An O atom (bonded to 2 In and 2 Zn at 1.92 to 2.17 Å) in non-crystalline InGaZnO4 (melt-quench model no. 4, without defects) was studied in LAK on r²SCAN geometries (remark: such values missed their lab check; a learned potential made the glass), where its ¹⁷O QCC (C_Q) equals 0.89 MHz. Within transition-state theory on HSE06-D3(BJ)//r²SCAN+rVV10, the reaction O-H* + HfI4 → O-HfI3* + HI at a full inhibitor layer of acetic acid (bound by AcOH + OH* → C2H3O2* + H2O; 3.4 per nm²) on non-crystalline SiO2 with 4.1 surface OH groups per square nanometer (supercell area 1.45 nm², p_gas = 10 Pa) (remark: not checked against measurements; one patch of a glass that a learned potential made; the slab has a lower form; with estimated vibrations) is found to have an Arrhenius activation energy for product desorption into the gas phase at 250 °C of 0.48 eV and a log10 of the first-order rate constant for desorption of the gaseous product in s⁻¹ at 250 °C of 10.5.